At the rev-vdW-DF2 level, the band of the torsion of OH bonded to Si (mixed with the bend of OH bonded to Hf; one mode per cell) at the reacting site after the step Hf-O-H* + SiH3(NiPr2) → Hf-O-SiH3* + HNiPr2 (earlier: HfCl4 binds at O-H and loses Cl as HCl, then H2O replaces the grafted group's Cl with OH, releasing HCl (three times)) on α-cristobalite SiO$_2$(101) slab bearing 4.9 single silanols (≡Si-OH) per square nanometer of surface (1.6 nm² per periodic cell) (remark: not checked against measurements; the product may have lower forms) shows an infrared intensity (per cell, field normal to the surface) of 3.9 km/mol.
At the DFT-PBEsol level, the band of the scissor of GeH2 bonded to two Si (one mode per cell) at the reacting site before the step Cl* + H* → HCl(g) (with both atoms from the first of two neighbouring top atoms that aren't dimerised (SiH-Cl and GeH-H); each site atom also has an outer H) on otherwise H-covered Si(001)-2×1 (2.4 nm² cell) (remark: not checked against measurements) shows an infrared intensity (per cell, field normal to the surface) of 12 km/mol.
According to DFT-PBEsol, the band of the Ge-H stretch of GeH bonded to three Ge (2 modes per cell) at the reacting site before the step Ge-H* + HfCl4 → Ge-HfCl3* + HCl on (2×1)-reconstructed Ge(100) surface with each dimer atom capped by a single H (1.3 nm² per periodic cell) (remark: not checked against measurements; rough, from few k-points) has an infrared intensity (per cell, summed over both in-plane directions) of 74 km/mol.
At the DFT-PBEsol level, the band of the bend of OH bonded to two Hf (mixed with the Hf-O stretch of OH bonded to two Hf; the 4th highest in wavenumber of 5 such; one mode per cell) at the reacting site after the step O-H* + HfBr4 → O-HfBr3* + HBr on hydroxylated monoclinic HfO$_2$(-111) with terminal and bridging OH densities of 2.3 and 2.3 nm⁻² respectively (1.3 nm² per periodic cell) (remark: not checked against measurements; the product may have lower forms; less sure, as it couples to atoms that were held) shows an infrared intensity (per cell, field normal to the surface) of 0.4 km/mol.
According to rev-vdW-DF2, the band of the rock of NH2 bonded to Si (one mode per cell) at the reacting site before the step N-MoCl4* + NH3 → N-MoCl3(NH2)* + HCl (earlier: MoCl5 binds at N-H and loses Cl as HCl; one surface proton had also moved) on β-Si3N4(0001) with 6.0 NH2 and 6.0 NH per nm² (1.5 nm² cell) (remark: not checked against measurements; less sure, as it couples to atoms that were held) has an infrared intensity (per cell, field normal to the surface) of 1.0 km/mol.